r2SCAN meta-GGA run on Cu Σ5 (001) twist GB (fcc) with Ag, optimal segregation site, A = 0.64 nm² per solute atom finished: nearest Cu neighbour distance from the Ag solute = 2.65 Å, Bader charge on the Ag solute atom = -0.12 e, silver solute atomic volume from Voronoi analysis = 13.9 Å^3